Calculated properties

With HSE06 hybrid DFT, we obtain for a regular Si atom (as a self-trapping site) near the interface of SiO2 on Si3N4 (5.4 Å into the amorphous Si3N4 from interface 1, at a site bonded to 4 N) (remark: one site in one model; the carrier is trapped on other atoms nearby; this method missed its lab check) an isotropic Si-29 hyperfine coupling of the atom with the most spin (charge state -1) of -1052.6 MHz. Calculations on N vacancy close to the GaN(11̄00)/Si₃N₄ interface (2.5 Å into the amorphous Si3N4 from interface 2, at a site bonded to 3 Si) with HSE06 hybrid DFT (remark: one site in one model; this method missed its lab check) yield an isotropic Si-29 hyperfine coupling of the atom with the most spin (charge state +2) of -108.3 MHz. With HSE06 hybrid DFT, we obtain for an O vacancy with added H near the interface of monoclinic HfO2(001) on amorphous SiO2 (0.5 Å into the monoclinic HfO2 from interface 2) (remark: one site in one model; the passivant doesn't stay bonded at the defect; its depth differs with its charge; this method missed its lab check) an isotropic Si-29 hyperfine coupling of the atom with the most spin (charge state +2) of -1381.1 MHz. Calculations on an O vacancy with added 2 H near the interface of SiO2 on Si0.75Ge0.25(110) strained to Si (0.3 Å into the amorphous SiO2 from interface 1) with HSE06 hybrid DFT (remark: one site in one model; the passivant doesn't stay bonded at the defect; this method missed its lab check) yield an isotropic Si-29 hyperfine coupling of the atom with the most spin (charge state +1) of -456.0 MHz.